- (001) Ti2Pt3 surface (space group Cmcm), 4.6 Å thick: r2SCAN+SOC density of electronic states g(E) within roughly 0.2 eV on either side of the Fermi level 0.704 states/eV per atom
- Pd5Ag4 (space group I4/mmm), neutral vacancy on the palladium sublattice (next to 6 Ag and 6 Pd), 27-atom cell, Ag-rich growth conditions: PBEsol defect formation enthalpy ΔHf 1.29 eV
- (110) Ti5Ru4Cu surface (space group P4/m), 14.4 Å thick: r2SCAN (remark: doubtful: the cells may differ in a second way, such as a distortion that only some of them made, so their differences needn't come from the stated change) surface energy σ 2.90 J/m2
- HfIr3 (space group Pm-3m): AM05 (remark: doubtful) density of electronic states g(E) within roughly 0.4 eV on either side of the Fermi level 0.696 states/eV per atom
- Tl2Cu2SnSe4 (space group Fmm2), (110) surface, 8.0 Å film: PBEsol ionization potential 5.19 eV
- MgCd5STe5 (space group P3m1): DD-RSH-CAM theoretical largest Eg near the Fermi energy 1.865 eV, theoretical gap between the highest occupied and lowest unoccupied levels 1.865 eV
- Rh2NiGa3 (space group P4/mmm), (101) surface, 11.3 Å film: HSE12+SOC (remark: doubtful: it includes the strain energy of another functional's geometry) surface energy σ 1.96 J/m2
- Hf5MoFe4 (space group P4/mmm), (110) surface, 4.4 Å film: PBEsol WF 4.02 eV
- Cu3Au-type VIr3, manganese-for-iridium substitution, 1 out of 24: TM (remark: doubtful: it includes the strain energy of another functional's geometry) substitutional energy 0.33 eV
- In6P5As (space group Pmm2), neutral P vacancy (site 1 of 3), 24-atom cell, from the pure elements: LAK (remark: doubtful: it includes the strain energy of another functional's geometry) defect formation enthalpy ΔHf 2.77 eV
- zinc blende GaN (space group F-43m), gold-for-gallium substitution, 1 out of 16: BLYP+D3(BJ) net spin magnetization integrated over the cell 2 μ_B, maximum local spin moment 0.450 μ_B
- Hf2AlGe4 (space group P-4m2), niobium-for-hafnium substitution, 1 out of 8: PBEsol density of electronic states g(E) within roughly 0.4 eV on either side of the Fermi level 0.261 states/eV per atom